Computed values

With r2SCAN, we obtain for Ni₂₁InB₂₀ [Pm-3m] an electrons per atom (filled shells, B 2p) of 2.8 and a band centre from the Fermi level (filled shells, B 2p) of -6.01 eV.
With r2SCAN, we obtain for Ba₂Sr₂PdAu₂ [C2/m] an electrons per atom (filled shells, Ba 5p) of 6.0, a band centre from the Fermi level (filled shells, Ba 5p) of -14.10 eV, an electrons per atom (filled shells, Pd 4d) of 9.7, a band centre from the Fermi level (filled shells, Pd 4d) of -2.83 eV, an electrons per atom (filled shells, Au 5d) of 9.9 and a band centre from the Fermi level (filled shells, Au 5d) of -4.62 eV.